reaction cyclo[C(CH(CH3)2)CHCHC(CH3)(O)CHCH]* → cymene* + O* on Ru(10-15), cymene: p-cymene / RPBE//rev-vdW-DF2 / activation barrier from the adsorbed reactant: 0.20 eV
Si2H6* dissociation to 2 SiH3* on Mo(110) pre-covered with 10.7 O atoms/nm², A = 1.12 nm² / optB88-vdW//rev-vdW-DF2 (remark: the same calculation in rev-vdW-DF2 missed its lab check on clean surfaces' barriers; the layer rearranges into a higher form than its reference, and a lower one may exist; an adsorbate has partly split; an adsorbed state may be short-lived; it may split as it lands; the layer has a lower arrangement that the search missed) / activation barrier from the adsorbed reactant: 0.57 eV
elementary step CH3C(C)(CH3)NH2* + * → CH3C(C)CH3* + NH2* on Ir(111) / rev-vdW-DF2 (remark: this method missed its lab check) / activation barrier from the adsorbed reactant: 0.98 eV
the reaction CHC* → CH* + C* on Co/Si-terminated CoSi(100) precovered with 12.8 Si per nm², 1.17 nm² cell / RPBE//rev-vdW-DF2 (remark: the barrier may be too high, as the path starts above the reactants' lowest state) / activation barrier from the adsorbed reactant: 1.20 eV / energy of the transition state less that on the clean surface, both relative to the gas: -0.38 eV
SiH3Br(ads) → SiH2Br(ads) + H(ads) on TiSi(210) (Si termination, b < c < a setting) / r2SCAN+rVV10//rev-vdW-DF2 (remark: the same calculation in rev-vdW-DF2 missed its lab check; it probably has a faster way to split) / activation barrier from the adsorbed reactant: 0.23 eV / energy of the transition state relative to the gas-phase reactant: -1.41 eV
the reaction NH2* → NH* + H* on Pt(111) / RPBE//rev-vdW-DF2 / activation barrier from the adsorbed reactant: 1.28 eV
CH3OH* → CH2OH* + H* on Al/Ni-terminated NiAl(110) / rev-vdW-DF2 (remark: this method missed its lab check) / activation barrier from the adsorbed reactant: 1.38 eV / energy of the transition state relative to the gas-phase reactant: 0.67 eV
CO2* → CO* + O* step on the Ni-terminated δ-Ni2Si(100) slab (axes b < a < c) / r2SCAN+rVV10//rev-vdW-DF2 (remark: the same calculation in rev-vdW-DF2 missed its lab check) / activation barrier from the adsorbed reactant: 0.63 eV / energy of the transition state relative to the gas-phase reactant: -0.02 eV
reaction Ta((CH3)3CN)(N(CH3)2)3* → Ta((CH3)3CN)(CH3NCH2)(N(CH3)2)2* + H* on Al-terminated Al3Ta(110) / r2SCAN+rVV10//rev-vdW-DF2 (remark: the same calculation in rev-vdW-DF2 missed its lab check; the barrier may be too low, as DFT didn't follow the whole path) / activation barrier from the adsorbed reactant: 1.35 eV / energy of the transition state relative to the gas-phase reactant: -1.45 eV
elementary step CH3N(CH2)NH2* + * → CH3N(CH)NH2* + H* on W(110) / rev-vdW-DF2 (remark: this method missed its lab check) / activation barrier from the adsorbed reactant: 0.46 eV
the reaction CHC* → C2* + H* on Si-terminated MnP-type RhSi(011) (axes b < a < c) / optB88-vdW//rev-vdW-DF2 (remark: the same calculation in rev-vdW-DF2 missed its lab check) / activation barrier from the adsorbed reactant: 1.82 eV
reaction Sc(Me-amd)Cp2* → Sc(cyclo[CCHCHCHCH])(Me-amd)(Cp)* + H* on Al/Sc-terminated Al3Sc(111), Me-amd: N,N'-dimethylacetamidinate / rev-vdW-DF2 (remark: this method missed its lab check; a lower path, on which other bonds change too, may exist) / activation barrier from the adsorbed reactant: 1.08 eV / energy of the transition state relative to the gas-phase reactant: -0.18 eV
the reaction SiIN(CH3)2* → N(CH3)2* + SiI* on Si-terminated NbSi2(10-12) / RPBE//rev-vdW-DF2 / activation barrier from the adsorbed reactant: 0.32 eV
reaction MoCp2* → Mo(cyclo[CCHCHCHCH])(Cp)* + H* on Si-terminated tetragonal MoSi2(112) / optB88-vdW//rev-vdW-DF2 (remark: the same calculation in rev-vdW-DF2 missed its lab check; the barrier may be too low, as DFT didn't follow the whole path) / activation barrier from the adsorbed reactant: 1.49 eV
surface reaction Ir(cyclo[CCHCHCHCH])(ads) → Ir(ads) + cyclo[CCHCHCHCH](ads) on IrAl(110) (Al/Ir termination) / r2SCAN+rVV10//rev-vdW-DF2 (remark: the same calculation in rev-vdW-DF2 missed its lab check) / activation barrier from the adsorbed reactant: 1.52 eV
surface step CCCCC(ads) → CCCC(ads) + C(ads) on C54-phase TiSi2(111) with Si termination / optB88-vdW//rev-vdW-DF2 (remark: the same calculation in rev-vdW-DF2 missed its lab check; the surface itself rearranges; the barrier may be too low, as DFT didn't follow the whole path) / activation barrier from the adsorbed reactant: 1.35 eV
dissociation of adsorbed CH3CHCH into CH3CCH* and H* on Si-terminated TaSi2(10-12) / optB88-vdW//rev-vdW-DF2 (remark: the same calculation in rev-vdW-DF2 missed its lab check) / activation barrier from the adsorbed reactant: 0.72 eV
Al(N(CH3)2)Br(ad) dissociation to AlBr(ad) + N(CH3)2(ad) over Al3Ti(110) with Al termination / RPBE//rev-vdW-DF2 / activation barrier from the adsorbed reactant: 0.92 eV
reaction MoCp2* → Mo(Cp)* + (Cp)* on Si-terminated Mo3Si(110) / rev-vdW-DF2 (remark: this method missed its lab check) / activation barrier from the adsorbed reactant: 0.24 eV
surface reaction cyclo[CCH(O)CHCHCHCH](ads) → cyclo[CCCH(O)CHCHCH](ads) + H(ads) on Rh(211) / optB88-vdW//rev-vdW-DF2 (remark: the same calculation in rev-vdW-DF2 missed its lab check) / activation barrier from the adsorbed reactant: 0.70 eV
the reaction SiH2N(C(CH3)(NCH(CH3)2))(CH(CH3)2)* → SiHN(C(CH3)(NCH(CH3)2))(CH(CH3)2)* + H* on Co/Si-terminated CoSi2(110) / rev-vdW-DF2 (remark: this method missed its lab check) / activation barrier from the adsorbed reactant: 0.28 eV
the reaction Al(CH3CH(CH2)CH3)* → Al* + CH3CH(CH2)CH3* on Al-terminated RuAl(100) / rev-vdW-DF2 (remark: this method missed its lab check) / activation barrier from the adsorbed reactant: 0.13 eV
Al(N(CH3)2)Cl2* → AlCl2* + N(CH3)2* on RhAl(110) (mixed Al/Rh termination) / RPBE//rev-vdW-DF2 / activation barrier from the adsorbed reactant: 0.80 eV / energy of the transition state relative to the gas-phase reactant: -0.20 eV
elementary step Pt(CH2CHCH2)* → Pt* + CH2CHCH2* on the Si termination of PtSi(011) (cell with b < a < c) / r2SCAN+rVV10//rev-vdW-DF2 (remark: the same calculation in rev-vdW-DF2 missed its lab check) / activation barrier from the adsorbed reactant: 0.51 eV